Simulation summary

compound & system & method & remark & Y 3d core-level shift with respect to Y_Al in the 0 charge state [eV] \\
\hline
AlN & pair made of a N vacancy defect and Y replacing Al, charge +3, atom: Y with 4 N at 2.14 to 2.83 Å, part of the defect & PBEsol ΔSCF on r2SCAN geometries & such values missed their lab check, which had only other elements & 2.58 \\